First-principles data

Within HSE06 hybrid DFT, Al5Sb3As2 in Cm, No. 8 (+2.25% isotropic strain within the (001) plane) (remark: without LO-TO splitting) is found to have a highest phonon wavenumber at q = 0 (without LO–TO splitting) of 341 1/cm.